Calculated properties

We ran r2SCAN on HSE06 geometries on a lithium–indium defect pair (Li_i–In_Hf) in m-HfO2 (charge +1, spin 1/2, about C1 symmetry, nucleus: O with 2 Hf at 2.06 to 2.13 Å, 1 Li at 2.13 Å and 1 In at 2.15 Å, 4.95 Å from the atom with the most spin) (remark: the sign means little, as η is near 1) and found that its ¹⁷O quadrupole coupling constant is -2.19 MHz. We ran r2SCAN on HSE06 geometries on Hf on Al's site next to interstitial O in alpha-Al2O3 (R-3c) (charge +2, spin 1/2, about C1 symmetry, nucleus: O with 4 Al at 1.88 to 2.08 Å and 1 O at 2.16 Å, 2.16 Å from the atom with the most spin) and found that its ¹⁷O quadrupole coupling constant is -1.75 MHz and its spin density integrated over the atom's Voronoi cell is 0.245 electrons.